Compound & Space group & Case & Functional & Remark & Result \\
\hline
monoclinic CsGaS3 & P2_1/c & neutral Ga vacancy (V_Ga), 40 atoms/cell & DFT (r2SCAN) & - & total spin moment per cell 1 μB; largest atomic spin magnetic moment 0.389 μB \\
rocksalt PbSe & Fm-3m & Ti at the Pb position (Ti_Pb), 1 of 16 replaced & DFT (r2SCAN) & doubtful: the moment doesn't fit the electron count, so bands are partly filled on this k-mesh & total spin moment per cell 1.623 μB; largest atomic spin magnetic moment 1.366 μB \\
breyite (CaSiO3) & P-1 & Bi substituting for Si (site 1 of 3), 1 in 6 & WC & - & total spin moment per cell 1 μB; largest atomic spin magnetic moment 0.273 μB \\
hexagonal RaIn2P2 & P6_3/mmc & neutral native In interstitial (In_i), 30 atoms/cell & DFT-PBEsol & doubtful & total spin moment per cell 0.304 μB; largest atomic spin magnetic moment 0.006 μB \\
monoclinic LiLa2RuO6 & C2/m & Re at the Ru position (Re_Ru), 1 of 4 replaced & DFT-PBEsol & not the ground state & total spin moment per cell 7 μB; largest atomic spin magnetic moment 1.346 μB \\
RbLiPdF6 & P312 & neutral H interstitial, 27-atom cell & DFT-PBEsol & - & total spin moment per cell 1 μB; largest atomic spin magnetic moment 0.584 μB \\
monoclinic Pb2SO4F2 & C2/c & Se at the F position (Se_F), 1 of 8 replaced & DFT (r2SCAN) & - & total spin moment per cell 1 μB \\
ScSeCl & - & neutral Se vacancy (V_Se) in a sheet, 36 atoms/cell & DFT (LDA) & doubtful: the moment doesn't fit the electron count, so bands are partly filled on this k-mesh & total spin moment per cell 0.502 μB; largest atomic spin magnetic moment 0.146 μB \\